| compound | space group | method | calculated band gap [eV] |
|---|---|---|---|
| Li2MgHfO4 | I-4m2 | evGW0 | 6.39 |
| ZnHf2Sb2 | Immm | r2SCAN | 0.00 |
| Al8Pd4Ce | I4/mmm | r2SCAN | 0.00 |
| BaSi3P2S4 | C2 | HSE06 | 3.04 |